Simulation summary

Q: What does r2SCAN give for the twin boundary on (32-54) in WC-type TaN?
A: The d_min(N-N) is 2.52 Å, the shortest N-Ta distance is 2.01 Å and the d_min(Ta-Ta) is 2.84 Å.

Q: What does r2SCAN give for the Σ3 (55-1)/(117)[1-10] asymmetric tilt grain boundary in rock-salt TiN (remark: a lower structure may exist)?
A: The closest N-N approach is 2.57 Å, the minimum N-Ti distance is 1.99 Å and the closest Ti-Ti approach is 2.77 Å.